{"compound": "P₁₁Tl₃", "space_group": "Cm, no. 8", "method": "DFT (r2SCAN)", "D_calc [g/cm^3]": 4.48, "formation energy ΔE_cp relative to the most competing phases [meV per atom]": 76, "cohesive energy [eV/atom]": 3.10}
{"compound": "GeHgTe", "space_group": "Imm2, no. 44", "method": "r2SCAN+rVV10", "D_calc [g/cm^3]": 7.27, "formation energy ΔE_cp relative to the most competing phases [meV per atom]": 90, "cohesive energy [eV/atom]": 2.45, "DOS at E_F [per eV per atom]": 0.01}
{"compound": "Ta2AlC MAX phase", "space_group": "P63/mmc", "experiment": "density 11.46 g/cm³", "method": "DFT (r2SCAN)", "D_calc [g/cm^3]": 11.69, "formation energy ΔE_cp relative to the most competing phases [meV per atom]": 6, "cohesive energy [eV/atom]": 7.34, "DOS at E_F [per eV per atom]": 0.31}
{"compound": "Ag₂AlBSe₄", "space_group": "I-4, no. 82", "method": "r2SCAN+rVV10", "D_calc [g/cm^3]": 5.49, "formation energy ΔE_cp relative to the most competing phases [meV per atom]": 33, "cohesive energy [eV/atom]": 3.81}
{"compound": "F₈Ni₃Tl₂", "space_group": "C2/m, no. 12", "method": "r2SCAN+U", "D_calc [g/cm^3]": 5.89, "formation energy ΔE_cp relative to the most competing phases [meV per atom]": 33}
{"compound": "Se₃TeY₄", "space_group": "P6₃/mmc, no. 194", "method": "DFT (r2SCAN)", "D_calc [g/cm^3]": 5.93, "formation energy ΔE_cp relative to the most competing phases [meV per atom]": 6, "cohesive energy [eV/atom]": 5.20, "DOS at E_F [per eV per atom]": 0.38}
{"compound": "RhTe₂Tl", "space_group": "R-3m, no. 166", "method": "r2SCAN+rVV10", "D_calc [g/cm^3]": 8.89, "formation energy ΔE_cp relative to the most competing phases [meV per atom]": 49, "cohesive energy [eV/atom]": 3.66, "DOS at E_F [per eV per atom]": 0.53}
{"compound": "GeOs", "space_group": "P2₁3, no. 198", "method": "DFT (r2SCAN)", "D_calc [g/cm^3]": 14.79, "formation energy ΔE_cp relative to the most competing phases [meV per atom]": 172, "cohesive energy [eV/atom]": 5.83}
{"compound": "Cu₄MnSn", "space_group": "F-43m, no. 216", "method": "DFT (r2SCAN)", "D_calc [g/cm^3]": 8.56, "formation energy ΔE_cp relative to the most competing phases [meV per atom]": 5, "cohesive energy [eV/atom]": 3.72, "DOS at E_F [per eV per atom]": 0.15}
{"compound": "C15 HfNi₂", "method": "DFT (r2SCAN)", "D_calc [g/cm^3]": 12.21, "formation energy ΔE_cp relative to the most competing phases [meV per atom]": 45, "cohesive energy [eV/atom]": 5.70, "DOS at E_F [per eV per atom]": 0.57}
{"compound": "HoTi6Sn4", "space_group": "R-3m", "method": "r2SCAN+rVV10", "D_calc [g/cm^3]": 7.02, "formation energy ΔE_cp relative to the most competing phases [meV per atom]": -23, "DOS at E_F [per eV per atom]": 0.66}
{"compound": "As₁₆S₁₇", "space_group": "P1, no. 1", "method": "r2SCAN+rVV10", "D_calc [g/cm^3]": 3.38, "formation energy ΔE_cp relative to the most competing phases [meV per atom]": 27, "cohesive energy [eV/atom]": 3.21}
{"compound": "Ga₃Sc₅", "space_group": "C2/m, no. 12", "method": "DFT (r2SCAN)", "D_calc [g/cm^3]": 4.32, "formation energy ΔE_cp relative to the most competing phases [meV per atom]": 9, "cohesive energy [eV/atom]": 4.17, "DOS at E_F [per eV per atom]": 0.84}
{"compound": "GaGe₄Ni₂Y₄", "space_group": "C2/m, no. 12", "method": "DFT (r2SCAN)", "D_calc [g/cm^3]": 6.50, "formation energy ΔE_cp relative to the most competing phases [meV per atom]": 12, "cohesive energy [eV/atom]": 4.86, "DOS at E_F [per eV per atom]": 0.32}
{"compound": "NaSnF5", "space_group": "C2/c", "method": "DFT (r2SCAN)", "D_calc [g/cm^3]": 3.59, "formation energy ΔE_cp relative to the most competing phases [meV per atom]": 0, "cohesive energy [eV/atom]": 4.07}
{"compound": "Co₈FeZr₃", "space_group": "R3m, no. 160", "method": "DFT (r2SCAN)", "D_calc [g/cm^3]": 8.29, "formation energy ΔE_cp relative to the most competing phases [meV per atom]": 53, "cohesive energy [eV/atom]": 5.14, "DOS at E_F [per eV per atom]": 0.67}
{"compound": "Ca₂Cu₃Ga₆", "space_group": "P-62m, no. 189", "method": "r2SCAN-L", "D_calc [g/cm^3]": 5.66, "DOS at E_F [per eV per atom]": 0.35}
{"compound": "Gd₂O₉W₂", "space_group": "P2₁/c, no. 14", "method": "r2SCAN+U", "D_calc [g/cm^3]": 8.50, "formation energy ΔE_cp relative to the most competing phases [meV per atom]": -3}
{"compound": "Ti3SnO", "space_group": "Cmcm", "method": "r2SCAN+rVV10", "D_calc [g/cm^3]": 6.29, "formation energy ΔE_cp relative to the most competing phases [meV per atom]": 57, "cohesive energy [eV/atom]": 5.55, "DOS at E_F [per eV per atom]": 0.68}
{"compound": "nitratine (NNaO₃)", "space_group": "R-3c, no. 167", "experiment": "density 2.257 g/cm³ (trigonal), cohesive energy 1795.4 kJ/mol (enthalpy of atomisation at 298 K)", "method": "r2SCAN+rVV10", "D_calc [g/cm^3]": 2.38, "formation energy ΔE_cp relative to the most competing phases [meV per atom]": -255, "cohesive energy [eV/atom]": 3.95}
{"compound": "Sc5O5N", "space_group": "C2/m", "method": "DFT (r2SCAN)", "D_calc [g/cm^3]": 4.14, "formation energy ΔE_cp relative to the most competing phases [meV per atom]": 47, "cohesive energy [eV/atom]": 6.85, "DOS at E_F [per eV per atom]": 0.25}
{"compound": "GaO", "space_group": "Imm2, no. 44", "method": "DFT (r2SCAN)", "D_calc [g/cm^3]": 4.65, "formation energy ΔE_cp relative to the most competing phases [meV per atom]": 37, "cohesive energy [eV/atom]": 4.57}
{"compound": "Bi2Te3O8(TeO3)", "space_group": "P21/c", "experiment": "Bi2Te3O8(TeO3) (chekhovichite, P21): density 6.88 g/cm³ (measured specific gravity)", "method": "r2SCAN+rVV10", "D_calc [g/cm^3]": 7.13, "formation energy ΔE_cp relative to the most competing phases [meV per atom]": -7, "cohesive energy [eV/atom]": 3.97}
{"compound": "O₇P₂Ti", "space_group": "P2₁, no. 4", "experiment": "O7P2Ti (cubic, Pa-3): density 3.106 g/cm³ (x-ray data)", "method": "r2SCAN+U", "D_calc [g/cm^3]": 2.81}
{"compound": "La₂PtZn", "space_group": "P2₁/m, no. 11", "method": "DFT (r2SCAN)", "D_calc [g/cm^3]": 8.49, "formation energy ΔE_cp relative to the most competing phases [meV per atom]": 23, "cohesive energy [eV/atom]": 4.54, "DOS at E_F [per eV per atom]": 0.71}
{"compound": "Ba₃Bi₄Pt₄", "space_group": "Imm2, no. 44", "method": "r2SCAN+rVV10", "D_calc [g/cm^3]": 10.62, "formation energy ΔE_cp relative to the most competing phases [meV per atom]": 37, "cohesive energy [eV/atom]": 4.51, "DOS at E_F [per eV per atom]": 0.39}
{"compound": "BaO₁₂Sr₃Ti₄", "space_group": "P4/mmm, no. 123", "method": "DFT (r2SCAN)", "D_calc [g/cm^3]": 5.36, "formation energy ΔE_cp relative to the most competing phases [meV per atom]": 4, "cohesive energy [eV/atom]": 6.45}
{"compound": "Sc3ZrO", "space_group": "P4/mmm", "method": "r2SCAN+rVV10", "D_calc [g/cm^3]": 4.30, "formation energy ΔE_cp relative to the most competing phases [meV per atom]": 112, "cohesive energy [eV/atom]": 5.50, "DOS at E_F [per eV per atom]": 1.04}
{"compound": "zinc-blende CoN", "method": "DFT (PBEsol)", "D_calc [g/cm^3]": 6.55, "formation energy ΔE_cp relative to the most competing phases [meV per atom]": 24, "DOS at E_F [per eV per atom]": 0.71}
{"compound": "Bi₃In₅", "space_group": "I4/mcm, no. 140", "method": "DFT (LDA)", "D_calc [g/cm^3]": 9.25, "formation energy ΔE_cp relative to the most competing phases [meV per atom]": 25, "DOS at E_F [per eV per atom]": 0.48}
{"compound": "monoclinic Ba₂BiO₆Ta", "method": "DFT (r2SCAN)", "D_calc [g/cm^3]": 8.01, "formation energy ΔE_cp relative to the most competing phases [meV per atom]": 10, "cohesive energy [eV/atom]": 5.91}
{"compound": "AgCuGa₂Se₂Te₂", "space_group": "C2, no. 5", "method": "r2SCAN+rVV10", "D_calc [g/cm^3]": 5.86, "formation energy ΔE_cp relative to the most competing phases [meV per atom]": 34, "cohesive energy [eV/atom]": 3.37}